Calculated properties

With DFT (PBEsol), we obtain for Zn2STe in R3m (+1.6% biaxial strain in the (0001) plane) a strain normal to the (0001) plane of -0.963 %.